| Crystal | Symmetry | System | Functional | Remark | Exfoliation energy per unit area (HSE06+TS-vdW) [meV/Å^2] |
|---|---|---|---|---|---|
| TlO(OH) | R3m | scheme: MBD-FI, parts: layers | HSE06+TS (on r²SCAN+rVV10's structures) | - | 68.2 |
| Co2TiSi4O12 | P-1 | scheme: MBD-FI, parts: layers | HSE06+TS (on r²SCAN+U+rVV10's structures) | - | 22.2 |
| Bi3SbSe6 | Pmc21 | scheme: MBD-FI, parts: layers | HSE06+TS (on r²SCAN+rVV10's structures) | - | 21.8 |
| AlMo3Si2(NH)2(OH)N6 | Cm | scheme: MBD-FI, parts: layers | HSE06+TS (on r²SCAN+D4's structures) | - | 131.7 |
| CdI2-type manganese(II) iodide | - | scheme: MBD-FI, parts: layers | HSE06+TS (on r²SCAN+rVV10's structures) | - | 14.4 |
| Cs5H4 | P-3m1 | scheme: MBD-FI, parts: layers | HSE06+TS (on r²SCAN+rVV10's structures) | unreliable with an alkali metal | 91.4 |
| Tl2CaSe2 | R-3m | scheme: MBD-FI, parts: layers | HSE06+TS | - | 30.0 |
| 1T-GeS2 | P-3m1 | scheme: MBD-FI, parts: layers | HSE06+TS | - | 17.9 |